α-SnSe (Pnma) by G₀W₀@r2SCAN (with r2SCAN's spin-orbit coupling added) => theoretical smallest direct gap from G0W0 with spin-orbit coupling 1.52 eV, theoretical Eg,dir − Eg (G0W0+SOC) 0.25 eV
barium manganate(V) (Ba3Mn2O8) (No. 166), u: 11.0, double counting: following, bands: pbesol, kelvin: 600, wavelength: 633 by PBEsol+DMFT at 600 K with U = 11 eV and no U on the anions => theoretical paramagnetic-state gap in the dynamical mean-field theory calculation of optical properties 0.9 eV, 633 nm optical reflectivity within DMFT 14 %, DMFT absorption coefficient at 633 nm 3.3 per μm, threshold energy hν for an absorption coefficient of 5 per μm (insulator, DMFT) 1.3 eV, DMFT solar absorptance of an insulating film 200 nm thick 37 %
Ba5Bi3O (No. 140) by r2SCAN+rVV10 => bulk modulus K 29 GPa
Ge3Te2Se (P-3m1) by r2SCAN+rVV10 => E_form -0.1 eV per atom
Mg3MoO6 (No. 146) by a calculation of effective masses (r2SCAN on HSE06's structure, without spin-orbit coupling) => electron effective mass for density of states calculations 6.53 m0, hole density-of-states effective mass 5.26 m0, avg. mh* 3.57 m0, minimum energy separation to the next conduction band for states near the CBM 0.18 eV, effective electron mass mn* in the direction of lowest mass 2.20 m0, electron effective mass in the heaviest direction 9.05 m0
AuAlO2 (No. 166) by r2SCAN => net magnetization 0.0 μB/atom
BaSr2Y6O12 (No. 174), (11-21) face by r2SCAN => surface energy γ 1.3 J m-2
Sc3MgAg4 (No. 139), non-spin-polarized by r2SCAN => E_form -0.3 eV per atom
CuBe2GaS4 (No. 121) by r2SCAN => density 3.53 g/cc, formation energy with respect to competing phases 27 meV/atom, cohesive energy 4.21 eV per atom
Ca2Ge3O8 (No. 12) by r2SCAN+U => E_form -2.5 eV per atom
andalusite-type Al2GeO5 by HSE06 => theoretical smallest direct gap 5.70 eV
Li2CaBr4 (No. 12) by r2SCAN => bulk modulus K 15 GPa
Hf5VSi4 (No. 83) by r2SCAN => E_form -0.8 eV per atom
Y3Cu3Sb4 (I-43d) by r2SCAN, of the electrons alone, at long wavelengths => birefringence 0.000, refractive index 4.751
Ca2PdPt2 (Immm) by r2SCAN, intrinsic part, bands filled at 300 K => r2SCAN spin Hall conductivity with spin polarization parallel to the spin current 1003 ħ/e S/cm, σSH (r2SCAN) 789 ħ/e S/cm
Fe3Rh (No. 123) by r2SCAN => largest local moment 3.15 μB, μ_0M_s 2.23 T, magnitude of the spin polarization at the Fermi level 39 %, energy advantage of parallel spin alignment over the best alternative arrangement 99 meV per magnetic atom; vs measured: Fe0.75Rh0.25 (alloy): saturation moment per atom = 2.39 μB (0 K)
BiWSbO6 (No. 5) by Boltzmann equation in r2SCAN => proportion of κL due to wave-like phonon tunnelling at room temperature (Boltzmann equation, r2SCAN) 17.64 %, highest-to-lowest directional ratio of lattice thermal conductivity κl at room temperature obtained by solving the BTE with r2SCAN force constants 2.34, κ_lat along the lowest-conductivity axis (T = 300 K, BTE, r²SCAN) 1.59 W m⁻¹ K⁻¹, mean fractional phonon linewidth at room temperature from r²SCAN Boltzmann transport calculations 2.84 %, directionally averaged lattice thermal conductivity κL at room temperature from the r2SCAN phonon BTE 2.77 W m⁻¹ K⁻¹
scandium(III) sulfide (Sc2S3) (No. 70), (010) face by r2SCAN => IP 5.8 eV
FePt2 (No. 139) by Meep, on r2SCAN => wire-grid polarizer extinction ratio at 193 nm 15.9 dB, transmission of the wire grid at 193 nm 26 %
ordered Ta0.2Nb0.8C (No. 71) by Ziman's formula (on r2SCAN's electron-phonon coupling, with PBEsol's spin-orbit correction) => r2SCAN phonon-limited temperature coefficient of resistivity α at room temperature with any correction for spin-orbit coupling 0.398 % per K
antifluorite rubidium oxide by HSE06 => theoretical band-gap energy 2.8 eV
BaMg2Ge2 (I4/mmm) by G₀W₀@r2SCAN => band narrowing at EF from r2SCAN to G0W0 -2 %, width of the occupied bands in r²SCAN-based single-shot GW 4.62 eV, Z(EF) from r2SCAN-based G0W0 0.704
BaNd2NiO5 (No. 71) by r2SCAN+U (remark: 4f levels left out) => theoretical smallest direct gap 2.74 eV, theoretical band gap with SOC 2.56 eV
orthorhombic neodymium chromite by r2SCAN+DMFT at 600 K with no U on the anions, paramagnetic, at long wavelengths => long-wavelength refractive index from DMFT 2.293